bare TiN(100) surface, C atom (in C5H9O2; bonded to 4 C) of reacted tBuCOOH (split into C5H9O2 (on Ti) and H (on Ti)), surface coverage 0.86 nm⁻² by PBEsol ΔSCF on r2SCAN+rVV10 geometries (remark: not checked against measurements; other products may be lower; the hole is probably overscreened in this small cell; a charge-transfer final state, so the main line may lie higher) -> core-level C 1s binding-energy shift (relative to C bonded to 4 C in gaseous tBuCOOH, after adding the adsorbate-free surface's work function) -2.32 eV
the third transition state in the aqueous cleavage of the Ge-N bond of Ge(OH)3-NHGeH3 (a cluster model of germanium oxynitride) by acid hydrolysis with H3O⁺, 3 further explicit waters, etchant at 1 mol/L, associative path; at this point: Ge-N breaks and 2 H transfers by B3LYP-D4/C-PCM -> Ge–N(leaving group) distance 3.016 angstrom, imaginary frequency magnitude 126 cm-1